Simulation summary

crystal  case  theory  remark  result
gas-phase reaction Mg(OtBu)2 → Mg(OH)(OtBu) + Me2C=CH2  -  transition-state theory on CCSD(T)//PBE0-D3(BJ)  not checked against measurements  log10 of the high-pressure rate constant in s⁻¹ (200 °C) -15.5; log10 of the high-pressure rate constant in s⁻¹ (300 °C) -10.2; log10 of the high-pressure rate constant in s⁻¹ (400 °C) -6.5
reaction NH3* + F* → NH2* + HF* on the Al/Co-terminated CoAl(110) surface  -  optB88-vdW//rev-vdW-DF2  not checked against measurements  reaction energy (each species adsorbed separately) 0.96 eV
aqueous cleavage of the Si-O bond of Si(CH(CH3)2)(OH)2-OSiH3 (a cluster model of a low-k film or a silane's monolayer) by acid hydrolysis with H3O⁺  3 additional explicit water molecules, 1 M etchant, associative mechanism  r²SCAN-D4/SMD//B3LYP-D4  this method missed its lab check; the change with temperature is unreliable; probably too high, as the hydronium must stay beside the bond  log10 of the Eyring rate per bond in s⁻¹ (80 °C, 1 mol/L of etchant) -2.7; log10 of the Eyring rate per bond in s⁻¹ (160 °C, 1 mol/L of etchant) -1.7
reaction 2 NiCp2(g) + 2 SiHCl3(g) + 2 H2(g) → Ni2Si(s) + SiCl4(g) + 4 CpH(g) + 2 HCl(g)  -  r²SCAN+rVV10//rev-vdW-DF2  this method missed its lab check, putting depositions too far uphill  electronic reaction energy -1.11 eV; reaction free energy with each gas at 1 bar (200 °C) -1.63 eV; reaction free energy with each gas at 1 bar (300 °C) -1.79 eV; reaction free energy with each gas at 1 bar (400 °C) -1.94 eV